r2SCAN meta-GGA predicts that As substituting for Ga at the Ga core of a 30° Shockley partial in cubic GaAs (F-43m) (Burgers vector 1/6⟨112⟩, line along ⟨110⟩, glide plane (111), core structure: glide set, with its core atoms paired along the line, one defect per 16.0 Å of line) has a dNN(As), bulk, q = +1 of 2.55 Å, a Löwdin charge of As in the bulk, charge state +1 of 0.22 e and a m_Hirshfeld(As) in the bulk, q = +1 of 0.07 μ_B.